ordered Ti2CoAl2.5Ga0.5 (I4/mmm) | DFT-PBEsol | Ti2CoAl3–Ti2CoGa3 mixing energy (P4/mmm endmembers as reference) -21.85 meV atom⁻¹ | VRH Poisson's ratio 0.243 | isotropic aggregate V_P 7.074 km s⁻¹ | polycrystalline transverse sound velocity 4.124 km s⁻¹ | θ_D from the mean sound velocity 563.2 K
Ti4Co2Al3Ga3 (I4/mmm) | DFT-HSE06 (remark: doubtful) | Ti2CoAl3–Ti2CoGa3 mixing energy (P4/mmm endmembers as reference) -20.13 meV atom⁻¹